{"compound": "TiMo2Si3", "space_group": "Amm2", "system": "-0.75% [010] uniaxial strain", "method": "GGA-PBEsol", "lowest optical phonon at the zone centre (negative if imaginary) [cm⁻¹]": 97.26}
{"compound": "WTi3C2As2", "space_group": "P3m1", "method": "GGA-PBEsol", "remark": "doubtful: the average over energy may be far from the value at the Fermi level itself, and can even change the other way", "density of states within about 0.2 eV of the Fermi level [states/eV per atom]": 0.219}
{"compound": "trirutile Ta2ZnO6", "system": "-3% [001] uniaxial strain", "method": "r²SCAN", "energy relative to the unstrained cell [meV/atom]": 9.958, "uniaxial stress, positive in tension [GPa]": -9.371}
{"compound": "RbBrF2", "space_group": "P63/mmc", "method": "SevenNet-0 (machine-learned potential)", "lowest optical phonon at the zone centre (negative if imaginary) [cm⁻¹]": 16.97}